MoWTi4Al6 in Cm; LAK (remark: doubtful: it includes the strain energy of another functional's geometry); energy of mixing from WTi2Al3 and MoTi2Al3 in the Amm2 structure 0.065 meV/atom